Calculated properties

crystal; space group; method; result
RbSnH3; Pnma; r2SCAN shifted to the HSE06 gap; "threshold energy for direct absorption of 1 per micrometer 3.17 eV; theoretical absorption onset energy minus bandgap 0.02 eV; threshold energy for direct absorption of 10 per micrometer 3.35 eV; α at 589 nm (direct transitions only) 0.00 per μm; maximum theoretical PV efficiency for a 0.5-micrometer-thick absorber (direct absorption only) 3.0 %"
Ba6Bi2Al12O27; R3; DFT-r2SCAN; "E_above_hull 0.0 meV/atom; cohesive energy per atom 6.02 eV atom⁻¹; calculated density 4.68 g/cm3; spin-orbit-corrected formation energy per atom -3.095 eV atom⁻¹"
Ba3Lu2O7; I4/mmm; DFT-r2SCAN; "unscreened Drude ħω_p 2.11 eV; lowest of the three principal unscreened plasma energies 0.40 eV; lowest plasmon energy 1.46 eV; transparency window width above the plasmon energy 0.00 eV; −ε′/ε″ (633 nm) 0.69; solar absorptance αs (opaque) 65 %"
Sr4Sb3; I-43d; r2SCAN+rVV10; "real part of the dielectric function at 633 nm 7.8; imaginary permittivity ε″ at 633 nm 0.19"
Cr2CoNi9; P4/mmm; DFT-r2SCAN; "⟨V_Bader⟩(Cr) 9.8 Å^3; ⟨V_Bader⟩(Co) 10.3 Å^3; ⟨V_Bader⟩(Ni) 11.3 Å^3"
Y3Cu2Au; P-3m1; DFT-r2SCAN; "L* value 68; a* 8; CIELAB b* 11; chroma (C*ab) 13"
BaCu3Ti4O12; Im-3; r2SCAN+U; E_form -2.52 eV atom⁻¹
SrCaRhCu; Amm2; DFT-r2SCAN; "NN Rh–Cu separation 2.45 Å; NN Ca–Cu separation 2.96 Å; NN Sr–Rh separation 3.11 Å"
K4ZnU3N8; R-3m; r2SCAN shifted to the HSE06 gap; "theoretical absorption onset energy minus bandgap 0.28 eV; threshold energy for direct absorption of 10 per micrometer 3.29 eV; α at 589 nm (direct transitions only) 0.00 per μm; maximum theoretical PV efficiency for a 0.5-micrometer-thick absorber (direct absorption only) 8.4 %"
Mg2Zn3; Fdd2; DFT-r2SCAN; theoretical electronic band gap 0.00 eV
HfPdAl; Pnma; DFT-r2SCAN; "unscreened Drude ħω_p 3.60 eV; lowest of the three principal unscreened plasma energies 2.83 eV; lowest plasmon energy 16.00 eV; −ε′/ε″ (633 nm) 0.22; solar absorptance αs (opaque) 41 %; luminous transmittance of a 10 nm thick film 29 %"
CaYAgTe3; Pnma; r2SCAN+rVV10; E_form -1.36 eV atom⁻¹
Ca4In5Sn2; P2/m; DFT-r2SCAN; "hyperbolic spectral bandwidth Δ(ħω) 0.00 eV; average interband dielectric loss factor ε″ over the 800–2500 nm band 41"
MgPd5Se; P4/mmm; DFT-r2SCAN; "NN Pd–Se separation 2.54 Å; NN Mg–Pd separation 2.79 Å; nearest-neighbour Pd–Pd distance 2.79 Å"
K3VO4; I-42m; DFT-r2SCAN; "density of states effective mass for electrons 2.1 m0; electron effective density of states (Nc) at 300 K 7.9e+19 cm^-3; splitting between the lowest and second-lowest conduction bands 0.11 eV; hole mass 9.0 m0; mdh* 9.7 m0; valence-band effective DOS at 300 K 7.6e+20 cm^-3"
C10H28Co2N2O18; P-1; r2SCAN+U+rVV10; "C 2p orbital occupancy per atom 2.4; normalized first moment of the occupied C 2p projected density of states about the VBM -6.12 eV; O 2p orbital occupancy per atom 4.9; normalized first moment of the occupied O 2p projected density of states about the VBM -3.93 eV"
Sr2MgAu4Sn3; P-4m2; DFT-r2SCAN; "strontium 4d density of states at the Fermi energy per eV per strontium atom 0.58; gold 5d density of states at the Fermi energy per eV per gold atom 0.092; tin 5s density of states at the Fermi energy per eV per tin atom 0.039; tin 5p density of states at the Fermi energy per eV per tin atom 0.51"
Sc3IrGa3Si2; P-62m; DFT-r2SCAN; "⟨V_Bader⟩(Sc) 11.3 Å^3; ⟨V_Bader⟩(Ir) 24.1 Å^3; ⟨V_Bader⟩(Ga) 15.5 Å^3; ⟨V_Bader⟩(Si) 23.7 Å^3"
HfNiRhZn; I-4m2; DFT-r2SCAN; "magnitude of CQ(Zn) 3.74 MHz; maximum zinc nuclear quadrupole resonance (NQR) frequency 1.12 MHz"
EuTeO4; P2; DFT-r2SCAN; Fermi-level density of states 0.72 per eV per atom
YRh4Sn6; I-42m; DFT-r2SCAN; E_form -0.60 eV atom⁻¹
LiNbSe3; Cc; DFT-r2SCAN; E_form -1.00 eV atom⁻¹
C14H20O3; P-1; r2SCAN+rVV10; "hole effective mass at 14° from the b axis 9.2 m0; m* of holes at 20° from the normal to (001) 14 m0; effective mass of holes at 15° to the a-axis 35 m0"
CaFeRuB2; I-4m2; DFT-r2SCAN; volume 14.4 Å^3/atom